Simulation summary

Ga3AlP4 [P-43m], Pd on Al's site, an ordered alloy, with the pure elements as reservoirs by HSE06 hybrid DFT (remark: a hybrid suits this metal reservoir poorly; not checked against measurements) => E_form (EF at midgap) 2.33 eV, preferred defect charge q with the electron chemical potential at mid-gap -1 e, defect formation energy at the valence band maximum (q = +1) 2.18 eV, defect formation energy at the valence band maximum (q = 0) 2.62 eV, defect formation energy at the valence band maximum (q = -1) 3.48 eV, defect formation energy at the valence band maximum (q = -2) 5.09 eV
Ga7AlAs8 [F-43m], interstitial Zn, an ordered alloy, with the pure elements as reservoirs by rev-vdW-DF2 with HSE06 band edges (remark: a lower state may be missing; not checked against measurements) => E_form (EF at midgap) 2.32 eV, preferred defect charge q with the electron chemical potential at mid-gap 2 e